Simulation summary

Formula & Space group & Method & Volume [Å³ per atom] \\
\hline
LaPt2Si & Cmcm & r2SCAN meta-GGA & 20.0 \\